monoclinic Mg₂Ge₂SeS₂Te₃ (Cm) by DFT (PBEsol) (remark: doubtful: the cell and its end members may not have kept one structure) -> energy of mixing from Mg2Ge2Se3Te3 and Mg2Ge2S3Te3 in the Cm structure 29.83 meV/atom